{"compound": "dissociation SiH3Cl* → SiH2Cl* + H* on the mixed Ru/Si-terminated RuSi(110) surface (CsCl structure) precovered with 6.2 CO per nm²", "system": "0.97 nm² cell", "method": "harmonic transition-state theory on optB88-vdW//rev-vdW-DF2", "remark": "the same calculation in rev-vdW-DF2 missed its lab check on clean surfaces' barriers", "log10 kb (s⁻¹ per site, unit coverages) at 300 °C": 4.5, "log₁₀ of the reaction probability per gas-surface collision at 300 °C, without blocking by the layer": -1.5}